Calculated properties

Task: estimate the DFT-PBEsol result for CrGeF6 (space group P-1, no. 2) (constrained to the CuGeF6 lattice) (remark: without LO-TO splitting).
Answer: highest zone-center phonon frequency 613 cm-1

Q: What does PET-OMat-S (machine-learned potential) give for Co4Ni (space group Immm, no. 71) (remark: without LO-TO splitting)?
A: The highest zone-center phonon frequency is 243 cm-1.